1. NH2* on Si-terminated tetragonal WSi2(112), simulation cell of 1.24 nm² in the surface plane: RPBE//rev-vdW-DF2 (remark: not checked against measurements; the surface itself rearranges; may be far too high, as forms that rebuild the surface were set aside) E_form per adsorbate (mean, 16.9 nm⁻², reference states NH3(g), H2(g)) 0.43 eV
2. bare Ru(0001), reaction SiH(NMe2)3 → Si(NMe2)3* + H* (SiH(NMe2)3 = tris(dimethylamino)silane), 1.01 nm² cell, gas at 10 Pa: transition-state theory on optB88-vdW//r2SCAN+rVV10 (remark: r2SCAN+rVV10 missed its lab check on sticking probabilities; an upper limit; no saddle was found) log10 of the reaction probability per impingement at T = 250 °C 0.0
3. InGaZnO4 with an amorphous structure, O atom (bonded to 1 In, 1 Ga and 1 Zn; to 3 In, 1 Ga and 1 Zn without the defect; 2.39 Å from the defect) at an O vacancy (charge +2; the missing O was bonded to 2 In and 1 Zn; nearest metals Zn at 2.1 Å, In at 2.2 Å, In at 2.4 Å, Ga at 3.1 Å and Ga at 3.4 Å): LAK on r2SCAN geometries (remark: such values missed their lab check; a learned potential made the glass) oxygen-17 quadrupolar coupling C_Q 2.87 MHz
4. H/Si(100)-(2×1) at one H per dimer atom, reaction Si-H* + Hf(NMe2)4 → Si-Hf(NMe2)3* + HNMe2 (Hf(NMe2)4 = tetrakis(dimethylamido)hafnium) at a full inhibitor layer of butylphosphonic acid (bound by BuPO3H2 + H* → PC4H10O3* + H2; 5.1 per nm²), lateral cell area: 1.18 nm²: HSE06-D3(BJ)//r2SCAN+rVV10 (remark: not checked against measurements; a surface atom is drawn up, over an unknown barrier; from a constrained structure, not a true saddle; its electronic state is in doubt; other bonds change too) TS energy relative to separated reactants 6.19 eV, ETS − EIS, with the adsorbed state as initial state (IS) 6.86 eV
5. amorphous HfO2 with 6.7 F per nm², ligand transfer F* + AlCl(CH3)2 → Cl* + AlF(CH3)2, which hands Cl to a top Hf atom (originally bonded to 5 F and 1 O), 1.19 nm² cell: r2SCAN+rVV10 (remark: one patch of a glass that a learned potential made; the surface is metastable, as it has a lower form) transition-state Bader charge of the reacting Hf atom 2.78 e, transition-state Bader charge of the reacting F atom -0.85 e, transition-state Bader charge of the reacting Al atom 2.45 e, transition-state Bader charge of the reacting Cl atom -0.78 e
6. CH3C(CH3)NH adsorbed on Al-terminated Al3Ta(110): detailed balance with unit sticking on RPBE//rev-vdW-DF2 (remark: the same calculation in rev-vdW-DF2 missed its lab check on binding energies) log10 of the desorption rate constant in s⁻¹ at 200 °C 10.6, log10 of the desorption rate constant in s⁻¹ at 300 °C 11.7, log10 of the desorption rate constant in s⁻¹ at 400 °C 12.3
7. SiH4(a) → SiH3(a) + H(a) on the Mo(110) surface with a preadsorbed fluorine density of 10.7 atoms/nm², simulation cell of 1.12 nm² in the surface plane: harmonic transition-state theory on optB88-vdW//rev-vdW-DF2 (remark: the same calculation in rev-vdW-DF2 missed its lab check on clean surfaces' barriers; the layer has a lower arrangement that the search missed; the layer rearranges into a higher form than its reference, and a lower one may exist) log10 of the reactive sticking probability at 300 °C, assuming no blocking by the layer 0.0
8. zinc-blende GeSi, Ge-site Nb (Nb_Ge), modeled as ordered, net defect charge -1 e, 2S = 2, defects at 1 × 10²⁶ m⁻³, scattering by free carriers omitted: r2SCAN + T-matrix and Boltzmann transport (remark: this method missed its lab check on dopants that give free carriers; leaves out scattering by the defect's spin or reorientation; the real, disordered material conducts heat much less well) average inverse relaxation time for phonon-defect scattering at 0.5 THz (mass term only) 0.00077 ns⁻¹, average inverse relaxation time for phonon-defect scattering at 1 THz (mass term only) 0.014 ns⁻¹, average inverse relaxation time for phonon-defect scattering at 1.5 THz (mass term only) 0.087 ns⁻¹, average inverse relaxation time for phonon-defect scattering at 2 THz (mass term only) 0.43 ns⁻¹, average inverse relaxation time for phonon-defect scattering at 3 THz (mass term only) 6.8 ns⁻¹, average inverse relaxation time for phonon-defect scattering at 4 THz (mass term only) 5.6 ns⁻¹
9. amorphous mixed oxide of indium, gallium and zinc in the atomic proportions 4:2:3, O atom (bonded to 2 In and 1 Zn; 3.29 Å from the defect) at an O vacancy (charge +2; the missing O was bonded to 1 In, 1 Ga and 1 Zn; nearest metals Zn at 2.2 Å, In at 2.2 Å, Ga at 2.3 Å, Zn at 3.3 Å and In at 3.4 Å): LAK on r2SCAN geometries (remark: such values missed their lab check; a learned potential made the glass) oxygen-17 quadrupolar coupling C_Q 4.48 MHz
10. non-crystalline Si3N4 functionalized with NH2 at 4.3 groups/nm² and NH at 4.3 groups/nm², surface N atom (bonded to H and Si, and to C of the adsorbate; 0.5 Å below the adsorbate-free surface's top heavy atom) beside reacted 3-hexyne (inserted into a surface Si-N bond), 0.86 nm⁻² coverage: PBEsol ΔSCF on r2SCAN+rVV10 geometries (remark: its lab check passed, but had no case like this; one small patch, and a learned potential made the glass; the surface is metastable, as it has a lower form; other products may be lower) N 1s XPS peak position on a binding-energy scale zeroed at the adsorbate-free surface's vacuum level and calibrated with one measured line 402.20 eV, N 1s CLS relative to the substrate component 1.04 eV
11. reaction H2* → 2 H* on Ni/Si-terminated NiSi(111) precovered with 5.2 H per nm², simulation cell of 1.16 nm² in the surface plane: harmonic transition-state theory on RPBE//rev-vdW-DF2 (remark: the layer rearranges into a higher form than its reference, and a lower one may exist; the search may have missed a lower arrangement of the layer; the reactant is unbound in this method, so this means little) log10 of the forward rate constant in s⁻¹ at 200 °C 7.6, log10 of the forward rate constant in s⁻¹ at 300 °C 8.6, log10 of the forward rate constant in s⁻¹ at 400 °C 9.3
12. α-Ti [P63/mmc], Al on Ti's site next to a vacancy of Ti, in the lowest form on its migration path: RPBE (remark: a rival form or path lies close; the same calculation in PBEsol missed its lab check) lowest eigenvalue of the elastic dipole tensor (positive for lattice expansion) -6.6 eV, intermediate eigenvalue of the elastic dipole tensor (positive for lattice expansion) -5.5 eV, largest eigenvalue of the defect force-dipole tensor (positive when the defect expands the lattice) -5.1 eV
13. amorphous SiO2 with 4.1 OH/nm², band of the rock of CH3 bonded to C (the 2nd highest in wavenumber of 3 such; 3 modes per cell) at the reacting site before the step O-H* + O-Hf(NEtMe)3* → (O)2Hf(NEtMe)2* + HNEtMe (earlier: Hf(NEtMe)4 binds at O-H and loses NEtMe as HNEtMe), lateral cell size 1.5 nm²: r2SCAN+rVV10 (remark: one small patch, and a learned potential made the glass) proportion of the band due to the named motion 24 %
14. gas-phase reaction SiH2Et2 → SiHEt2 + H: ωB97M-V//PBE0-D3(BJ) BDE at 298 K 394.7 kJ/mol, ΔG_rxn at 298 K and 1 bar 358 kJ/mol, ΔG_rxn at 500 K and 1 bar 332 kJ/mol, ΔG_rxn at 700 K and 1 bar 305 kJ/mol
15. GaN, vacancy–P defect pair (V_Ga–P_N), global-minimum configuration found for each charge state: HSE06 (remark: not checked against measurements) charge-state -3 relaxation volume, Fermi level pinned to the valence band edge 12.3 Å³, relaxation volume in charge state -3 with the Fermi level at the conduction band minimum -6.0 Å³, formation energy shift per percent of tensile biaxial (001) strain, q = -3, at EF = EV -149 meV/%, strain derivative of the defect formation energy for uniaxial stress along [100] (tensile strain positive), charge state -3, EF at the VBM, minimum over defect orientations -69 meV/%, maximum strain derivative of the defect formation energy over orientations, uniaxial tension along [100], charge state -3, Fermi level at the VBM -41 meV/%
16. In2O3 with an amorphous structure, 19 O atoms (those within 4 Å of the defect) at an O vacancy holding one H (charge -1; as H on metal; the missing O was bonded to 3 In; nearest metals In at 1.4 Å, In at 1.9 Å, In at 2.3 Å, In at 3.1 Å and In at 3.8 Å): r²SCAN (remark: not checked against measurements; a learned potential made the glass; metals trap two of the electrons, and in HSE06 such forms are almost never as stable as charge +1; without the cell's charged background, about 0.2 eV higher per unit of positive charge) average initial-state O 1s core-level binding energy shift relative to the same atoms in the defect-free structure -0.07 eV